compound & system & theory & remark & result \\
\hline
amorphous In-Ga oxide (In:Ga = 1:5) & O atom (bonded to 3 Ga at 1.83 to 2.02 Å), defect-free, quenched sample 8 & DFT-r2SCAN & such values missed their lab check; a learned potential made the glass & quadrupole coupling C_Q of ¹⁷O 5.28 MHz; field-gradient asymmetry η 0.38 \\
amorphous oxide of In and Zn in the atomic ratio 1:3 & O atom (bonded to 1 In and 3 Zn; 2.91 Å from the defect) at an O vacancy with one H 2.5 Å away (charge -1; as H on metal; the missing O was bonded to 1 In and 3 Zn; the metals nearest to the vacant site are Zn at 1.5 Å, Zn at 1.7 Å, In at 2.1 Å, Zn at 2.1 Å and Zn at 3.1 Å) & LAK on r2SCAN geometries & such values missed their lab check; a learned potential made the glass; it may ionize in a larger cell; metals trap two of the electrons, and in HSE06 such forms are almost never as stable as charge +1 & quadrupole coupling C_Q of ¹⁷O 3.64 MHz \\
a-InGaZnO (In:Ga:Zn = 1:4:1) & O atom (bonded to 1 In, 1 Ga and 1 Zn; 3.83 Å from the defect) at an O vacancy (charge +2; the missing O was bonded to 2 Ga and 2 Zn; nearest metals Ga at 2.0 Å, Zn at 2.4 Å, Ga at 2.8 Å, Zn at 2.9 Å and Zn at 3.3 Å) & HSE06 on r2SCAN geometries & such values missed their lab check; a learned potential made the glass & quadrupole coupling C_Q of ¹⁷O 6.61 MHz \\
amorphous oxide of Ga and Zn in the atomic ratio 1:1 & O atom (bonded to 1 Ga and 2 Zn at 1.86 to 1.94 Å), defect-free, quenched sample 8 & DFT-r2SCAN & such values missed their lab check; a learned potential made the glass & quadrupole coupling C_Q of ¹⁷O 3.43 MHz; field-gradient asymmetry η 0.32 \\
amorphous Ga-Zn oxide (Ga:Zn = 1:5) & O atom (bonded to 2 Ga and 1 Zn at 1.84 to 1.94 Å), defect-free, quenched sample 7 & DFT-r2SCAN & such values missed their lab check; a learned potential made the glass & quadrupole coupling C_Q of ¹⁷O 5.44 MHz; field-gradient asymmetry η 0.72 \\
a-InGaZnO (In:Ga:Zn = 1:1:4) & O atom (bonded to 1 Ga and 3 Zn; 2.89 Å from the defect) at interstitial H (charge -1; as a hydroxyl; nearest metals Zn at 2.5 Å, Zn at 2.7 Å, Zn at 2.8 Å, Zn at 2.8 Å and Ga at 3.0 Å) & DFT-r2SCAN & such values missed their lab check; a learned potential made the glass; metals trap two of the electrons, and in HSE06 such forms are almost never as stable as charge +1 & quadrupole coupling C_Q of ¹⁷O -2.35 MHz; field-gradient asymmetry η 0.89 \\
a-InGaZnO (In:Ga:Zn = 1:1:2) & O atom (neighbours Zn at 1.97 Å (which has 4 O), Zn at 1.97 Å (4 O), Ga at 2.00 Å (5 O), Zn at 2.08 Å (4 O); 2.56 Å from the defect) at an O vacancy (charge +2; the missing O was bonded to 4 Zn; nearest metals Zn at 1.9 Å, Zn at 2.2 Å, Zn at 2.4 Å, Zn at 2.7 Å and Zn at 2.9 Å) & LAK on r2SCAN geometries & such values missed their lab check; a learned potential made the glass & quadrupole coupling C_Q of ¹⁷O 3.28 MHz; field-gradient asymmetry η 0.40 \\
a-InGaZnO (In:Ga:Zn = 3:2:1) & O atom (bonded to 2 In and 1 Ga at 1.82 to 2.22 Å), defect-free, quenched sample 7 & HSE06 on r2SCAN geometries & such values missed their lab check; a learned potential made the glass; the sign means little, as η is near 1 & quadrupole coupling C_Q of ¹⁷O -5.16 MHz \\